{"formula": "Pb2SnS3", "sg": "Pmmn, No. 59", "xc": "sX-LDA", "calculated smallest direct gap [eV]": 0.875}
{"formula": "V2CoIrSi2", "sg": "P-4m2", "case": "+2% uniaxial strain along [110]", "xc": "r²SCAN", "calculated band gap [eV]": 0.4}